Q: What does HSE give for the (11-20) surface of Sc4Zn3Al in R-3m (4.7 Å film)?
A: The work function is 3.64 eV.